Calculated properties

H at a subsurface interstitial site of Cu(111), 2.0 H atoms/nm², most stable site 2.15 to 4.3 Å deep
functional: rev-vdW-DF2
vertical offset of H above the highest atoms of the clean substrate: -3.10 angstrom
H–Cu nearest-neighbour distance: 1.84 angstrom
partial charge on H from Bader analysis: -0.22 e